1. LaPd$_{2}$SbP (P4/nmm), (100) surface plane, 8.9 Å thick film: LDA (remark: doubtful: it includes the strain energy of another functional's geometry) surface energy 1.16 J/m²
2. Pt$_{7}$Cu$_{4}$ (P$\bar{1}$), (010) surface plane, 9.2 Å thick film: rMS-RPBEl (remark: doubtful: it includes the strain energy of another functional's geometry) surface energy 1.95 J/m²
3. LiLaAg$_{2}$P$_{2}$ (P$\bar{3}$m1), (10$\bar{1}$0) surface plane, 3.7 Å thick film: r²SCAN (remark: doubtful: it includes the strain energy of another functional's geometry) surface energy 1.22 J/m²
4. Fe8Ir (I4/mmm), (100) surface, 8.5 Å film: r²SCAN surface energy 2.48 J/m²
5. Sc$_{2}$ZnGa (Fm$\bar{3}$m), (110) surface plane, 4.7 Å thick film: PBEsol surface energy 1.46 J/m²
6. Pd3AuSn2Sb6 (R-3), (0001) surface, 3.8 Å film: r²SCAN+SOC (remark: doubtful: it includes the strain energy of another functional's geometry) surface energy 0.43 J/m²
7. Pt$_{4}$AuCu (P4/mmm), (110) surface plane, 5.9 Å thick film: AM05 (remark: doubtful: it includes the strain energy of another functional's geometry) surface energy 2.21 J/m²
8. Ti$_{2}$WAl (Fm$\bar{3}$m), (110) surface plane, 8.9 Å thick film: HSE12 (remark: doubtful: it includes the strain energy of another functional's geometry) surface energy 2.49 J/m²
9. CsRb$_{2}$MgBr$_{5}$ (Immm), (100) surface plane, 7.9 Å thick film: HISS (remark: doubtful: it includes the strain energy of another functional's geometry) surface energy 0.19 J/m²
10. BaCo$_{2}$N$_{2}$ (I4/mcm), (101) surface plane, 10.0 Å thick film: WC (remark: doubtful: it includes the strain energy of another functional's geometry) surface energy 1.32 J/m²
11. perovskite SrIrO3 (Pnma), (100) surface, 8.4 Å film: LDA (remark: doubtful: it includes the strain energy of another functional's geometry) surface energy 1.72 J/m²
12. La$_{2}$SbSe (R$\bar{3}$m), (11$\bar{2}$0) surface plane, 4.4 Å thick film: HSEsol (remark: doubtful: it includes the strain energy of another functional's geometry) surface energy 0.92 J/m²
13. Ga$_{2}$SnBi$_{2}$ (I4/mmm), (101) surface plane, 7.5 Å thick film: HSE06 (remark: doubtful: it includes the strain energy of another functional's geometry) surface energy 0.26 J/m²
14. Ga3N2P (P3m1), (11-20) surface, 5.1 Å film: HSE12 (remark: doubtful: it includes the strain energy of another functional's geometry) surface energy 0.94 J/m²
15. BaCuAlSi$_{2}$ (I$\bar{4}$m2), (100) surface plane, 4.3 Å thick film: PBEsol surface energy 0.91 J/m²
16. CaPtCuGa2 (P4/nmm), (100) surface, 6.4 Å film: HSE06 (remark: doubtful: it includes the strain energy of another functional's geometry) surface energy 1.05 J/m²